{"formula": "baddeleyite-type hafnium oxide", "case": "substitutional Sn impurity at the Hf site (SnHf), neutral, 1e20 defects/cm³, averaged over directions", "xc": "r²SCAN + T-matrix and Boltzmann transport", "remark": "this method missed its lab check; the host's anharmonic force constants fit less well than usual", "reduction of the lattice thermal conductivity at 300 K [%]": 5.4, "added thermal resistivity at 300 K [m K/kW]": 4.4}
{"formula": "zinc-blende AlAs", "sg": "F-43m", "case": "interstitial Si, charge +2, no free-carrier scattering, 1e20 defects/cm³", "xc": "HSE06 (partly with r²SCAN force constants) + T-matrix and Boltzmann transport", "remark": "the same calculation in r2SCAN missed its lab check on dopants that give free carriers; the defect's scattering is probably a little low", "reduction of the lattice thermal conductivity at 300 K [%]": 72, "added thermal resistivity at 300 K [m K/kW]": 26}
{"formula": "bixbyite indium oxide", "case": "interstitial Al atom (Al_i), charge +3, no free-carrier scattering, 1e20 defects/cm³", "xc": "r²SCAN + T-matrix and Boltzmann transport", "remark": "this method missed its lab check on dopants that give free carriers; the defect's scattering is probably a little low", "reduction of the lattice thermal conductivity at 300 K [%]": 34, "added thermal resistivity at 300 K [m K/kW]": 39}
{"formula": "zinc-blende GeSi", "sg": "F-43m", "case": "Ga on Ge's site, ordered model, charge -1, no free-carrier scattering, 1e20 defects/cm³", "xc": "r²SCAN + T-matrix and Boltzmann transport", "remark": "this method missed its lab check on dopants that give free carriers; the real, disordered material conducts heat much less well", "reduction of the lattice thermal conductivity at 300 K [%]": 9.8, "added thermal resistivity at 300 K [m K/kW]": 0.85}
{"formula": "rutile germanium dioxide", "case": "substitutional Si impurity at the Ge site (SiGe), neutral, 1e20 defects/cm³, averaged over directions", "xc": "PBEsol (partly with r²SCAN force constants) + T-matrix and Boltzmann transport", "remark": "the same calculation in r2SCAN missed its lab check", "reduction of the lattice thermal conductivity at 300 K [%]": 7.6, "added thermal resistivity at 300 K [m K/kW]": 1.8}
{"formula": "zinc-blende boron phosphide", "case": "vacant P lattice site, charge +1, no free-carrier scattering, 1e20 defects/cm³", "xc": "HSE06 (partly with r²SCAN force constants) + T-matrix and Boltzmann transport", "remark": "the same calculation in r2SCAN missed its lab check on dopants that give free carriers; from a small supercell, whose images affect the defect strongly; a lower structure may have been missed; this charge state may not be the stable one", "reduction of the lattice thermal conductivity at 300 K [%]": 72, "added thermal resistivity at 300 K [m K/kW]": 4.7}
{"formula": "B3 aluminum phosphide", "case": "substitutional C impurity at the P site (CP), charge -1, no free-carrier scattering, 1e20 defects/cm³", "xc": "r²SCAN + T-matrix and Boltzmann transport", "remark": "this method missed its lab check on dopants that give free carriers; the defect's scattering is probably a little low", "reduction of the lattice thermal conductivity at 300 K [%]": 32, "added thermal resistivity at 300 K [m K/kW]": 4.5}
{"formula": "zinc-blende silicon carbide", "case": "substitutional As impurity at the Si site (AsSi), charge +1, no free-carrier scattering, 1e20 defects/cm³", "xc": "r²SCAN + T-matrix and Boltzmann transport", "remark": "this method missed its lab check on dopants that give free carriers; the defect's scattering is probably a little low; may not be converged in the phonon mesh", "reduction of the lattice thermal conductivity at 300 K [%]": 47, "added thermal resistivity at 300 K [m K/kW]": 1.8}
{"formula": "AlN (aluminum nitride)", "case": "substitutional Sc impurity at the Al site (ScAl), neutral, 1e20 defects/cm³, averaged over directions", "xc": "HSE06 (partly with r²SCAN force constants) + T-matrix and Boltzmann transport", "remark": "the same calculation in r2SCAN missed its lab check", "reduction of the lattice thermal conductivity at 300 K [%]": 41, "added thermal resistivity at 300 K [m K/kW]": 2.1}
{"formula": "C (carbon)", "sg": "No. 227", "case": "substitutional I (IC), charge +1, no free-carrier scattering, 1e20 defects/cm³", "xc": "HSE06 (partly with r²SCAN force constants) + T-matrix and Boltzmann transport", "remark": "the same calculation in r2SCAN missed its lab check on dopants that give free carriers; from a small supercell, whose images affect the defect strongly; the force constants are rough", "reduction of the lattice thermal conductivity at 300 K [%]": 86, "added thermal resistivity at 300 K [m K/kW]": 2.3}
{"formula": "alpha-alumina", "case": "substitutional Se impurity at the O site (SeO), neutral, 1e20 defects/cm³, averaged over directions", "xc": "PBEsol (partly with r²SCAN force constants) + T-matrix and Boltzmann transport", "remark": "the same calculation in r2SCAN missed its lab check", "reduction of the lattice thermal conductivity at 300 K [%]": 29, "added thermal resistivity at 300 K [m K/kW]": 11}
{"formula": "wurtzite BeO", "sg": "P63mc", "case": "P on Be's site, charge +3, no free-carrier scattering, 1e20 defects/cm³, averaged over directions", "xc": "PBEsol (partly with r²SCAN force constants) + T-matrix and Boltzmann transport", "remark": "the same calculation in r2SCAN missed its lab check on dopants that give free carriers; the defect's scattering is probably a little low; from a small supercell, whose images affect the defect strongly; the force constants are rough", "reduction of the lattice thermal conductivity at 300 K [%]": 59, "added thermal resistivity at 300 K [m K/kW]": 3.9}